DFT results

Formula  System  Theory  Remark  Oxygen-17 quadrupolar coupling C_Q [MHz]
amorphous InGaZnO4 cooled from the melt at 270 K/ps  O atom (bonded to 2 In and 1 Ga; 2.99 Å from the defect) at interstitial H (charge +1; as a hydroxyl; nearest metals Zn at 2.5 Å, Ga at 2.6 Å, In at 2.6 Å, Zn at 2.9 Å and In at 3.1 Å)  LAK on r2SCAN geometries  such values missed their lab check; a learned potential made the glass  5.05